Compound	Symmetry	Case	Theory	Remark	Result	experiment
layered hexagonal polymorph of ZnO (kept unbuckled) with lithium on 4.17% of the metal sites and 2.08% of the oxygen sites vacant for charge balance	-	cell and ions relaxed to zero stress, single Zn46Li2O47 SQS cell	PBEsol	not checked against measurements	lattice constant a 3.420 angstrom; c-axis lattice parameter 4.450 angstrom	-
La,H-codoped polar orthorhombic HfO2 (Pca2₁) with La on 3.12% of cation sites and H on 1.56% of anion sites	-	cell and ions relaxed to zero stress, single Hf31LaO63H SQS cell	HSE06	not checked against measurements	lattice constant a 5.258 angstrom; cell length b 5.052 angstrom; c-axis lattice parameter 5.080 angstrom	-
perovskite SrZrO3 with 1 Zr substituting for Sr and 1 Sr vacancy per 8 formula units	-	lowest-energy configuration found, zero stress, Pmm2, pseudocubic axes a ≤ b ≤ c	LDA	not checked against measurements	a 3.993 angstrom; unit-cell dimension b 4.035 angstrom; c-axis lattice constant 4.060 angstrom; formula unit volume Vfu 65.42 Å3; mean angle subtended at a shared anion by adjacent octahedral cations 151.9 °	-
wurtzite Al0.67Sc0.33N with Ca on 4.17% of the cation sites and Hf on 4.17% of the cation sites	-	stress-free, one quasi-random Al28Sc16Hf2Ca2N48 cell	LDA	not checked against measurements	lattice constant a 3.299 angstrom; c-axis lattice parameter 4.921 angstrom	-
Na/Ga co-substituted ZnO in the layered hexagonal phase, kept flat, with cation-site fractions of 4.17% and 4.17%, respectively	-	cell and ions relaxed to zero stress, single Zn44Na2Ga2O48 SQS cell	PBEsol	not checked against measurements	lattice constant a 3.424 angstrom; c-axis lattice parameter 4.470 angstrom	-
rock-salt GaN co-doped with 8.33 at.% Li and 16.7 at.% Si (cation basis)	-	cell and ions relaxed to zero stress, single Ga36Si8Li4N48 SQS cell	r2SCAN	not checked against measurements	lattice constant a 4.183 angstrom	-
polar Pca2₁ phase of HfO2 with 12.5 cat.% Y and compensating vacancies on 3.12% of O sites, the Y filling adjacent cation planes perpendicular to b in turn	-	fully relaxed Hf28Y4O62 supercell	r²SCAN+rVV10	-	lattice constant a 5.232 angstrom; cell length b 5.068 angstrom; c-axis lattice parameter 5.089 angstrom	-
HfO2:(Si,Sn) in the polar Pca2₁ phase, on 6.25% and 6.25% of cation sites respectively	-	cell and ions relaxed to zero stress, single Hf28Si2Sn2O64 SQS cell	LDA	not checked against measurements; the polar phase is strongly distorted	lattice constant a 5.229 angstrom; cell length b 4.954 angstrom; c-axis lattice parameter 4.986 angstrom	-
layered hexagonal (held flat) AlN with Li on 8.33% of the cation sites and V on 8.33% of the cation sites	-	stress-free, one quasi-random Al40Li4V4N48 cell	PBEsol	not checked against measurements	lattice constant a 3.307 angstrom; c-axis lattice parameter 4.167 angstrom	-
Hf0.5Zr0.5O2:(Y,P) in the polar Pca2₁ phase, on 6.25% and 6.25% of cation sites respectively	-	cell and ions relaxed to zero stress, single Hf14Zr14Y2P2O64 SQS cell	PBEsol	not checked against measurements	lattice constant a 5.283 angstrom; cell length b 5.045 angstrom; c-axis lattice parameter 5.084 angstrom	-
CoFe	Pm-3m	-	PBEsol	-	a 2.802 angstrom	a = 2.855 Å (CsCl type (B2))
Ti-site-substituted CaTiO3 in the perovskite structure (1 Ce per 8 f.u.)	-	at zero stress, P1 phase, pseudocubic a ≤ b ≤ c	r²SCAN+rVV10	not checked against measurements	a 3.858 angstrom; unit-cell dimension b 3.863 angstrom; c-axis lattice constant 3.885 angstrom; formula unit volume Vfu 57.87 Å3; mean angle subtended at a shared anion by adjacent octahedral cations 150.5 °; maximum angular distortion of the unit cell from 90° 1.2 °	-
GaN:Sb (16.7 cat%), layered hexagonal structure with the layers fixed flat	-	cell and ions relaxed to zero stress, single Ga40Sb8N48 SQS cell	r²SCAN+rVV10	not checked against measurements	lattice constant a 3.283 angstrom; c-axis lattice parameter 5.412 angstrom	-
sphalerite-type GaN with Mg and Sn occupying 16.7% and 16.7% of the cation sublattice, respectively	-	cell and ions relaxed to zero stress, single Ga32Mg8Sn8N48 SQS cell	PBEsol	not checked against measurements	lattice constant a 4.604 angstrom	-
layered hexagonal (held flat) AlN with In on 4.17% of the cation sites and Lu on 4.17% of the cation sites	-	stress-free, one quasi-random Al44In2Lu2N48 cell	r²SCAN+rVV10	not checked against measurements	lattice constant a 3.332 angstrom; c-axis lattice parameter 4.219 angstrom	-
Mg/Hf co-substituted AlN in the layered hexagonal phase, kept flat, with cation-site fractions of 8.33% and 8.33%, respectively	-	εxx = εyy = -2% referred to the wurtzite phase's (0001) plane, one SQS realization, Al40Mg4Hf4N48	r2SCAN	not checked against measurements	lattice constant a 3.111 angstrom; c-axis lattice parameter 4.624 angstrom	-
BaTiO3-based perovskite alloy with 4 Sr on the Ba sublattice and 4 Zr on the Ti sublattice per 8 formula units	-	one SQS realization, zero-stress geometry, s.g. P1, a ≤ b ≤ c in pseudocubic notation	LDA	not checked against measurements	a 3.990 angstrom; unit-cell dimension b 4.021 angstrom; c-axis lattice constant 4.021 angstrom; formula unit volume Vfu 64.50 Å3; mean angle subtended at a shared anion by adjacent octahedral cations 166.8 °; maximum angular distortion of the unit cell from 90° 0.1 °	-
wurtzite Zn0.67Mg0.33O with gallium substituted on 8.33% of cation sites and a compensating cation-vacancy concentration of 4.17% of cation sites	-	cell and ions relaxed to zero stress, single Zn26Mg16Ga4O48 SQS cell	LDA	not checked against measurements	lattice constant a 3.212 angstrom; c-axis lattice parameter 5.051 angstrom	-
sphalerite-type Al0.75Sc0.25N with Zn and Si occupying 4.17% and 4.17% of the cation sublattice, respectively	-	cell and ions relaxed to zero stress, single Al32Sc12Si2Zn2N48 SQS cell	r2SCAN	not checked against measurements	lattice constant a 4.495 angstrom	-
sphalerite-type ZnO with Li and Ga occupying 16.7% and 16.7% of the cation sublattice, respectively	-	cell and ions relaxed to zero stress, single Zn32Li8Ga8O48 SQS cell	LDA	not checked against measurements	lattice constant a 4.451 angstrom	-
HfO2:(Ba,Nb) in the polar Pca2₁ phase, on 6.25% and 12.5% of cation sites respectively	-	cell and ions relaxed to zero stress, single Hf26Nb4Ba2O64 SQS cell	r²SCAN+rVV10	not checked against measurements	lattice constant a 5.271 angstrom; cell length b 5.061 angstrom; c-axis lattice parameter 5.070 angstrom	-
rock-salt AlN co-doped with 12.5 at.% Ca and 12.5 at.% Sn (cation basis)	-	cell and ions relaxed to zero stress, single Al36Ca6Sn6N48 SQS cell	LDA	not checked against measurements	lattice constant a 4.205 angstrom	-
layered hexagonal (held flat) AlN with Ca on 8.33% of the cation sites and Ti on 8.33% of the cation sites	-	clamped to the wurtzite phase's (0001) plane at +2% biaxial strain, one quasi-random Al40Ca4Ti4N48 cell	PBEsol	not checked against measurements	lattice constant a 3.251 angstrom; c-axis lattice parameter 4.368 angstrom	-
wurtzite AlN with Fe on 25% of the cation sites	-	stress-free, one quasi-random Al36Fe12N48 cell	PBEsol	not checked against measurements; an electronic state is unsure	lattice constant a 3.127 angstrom; c-axis lattice parameter 5.004 angstrom	-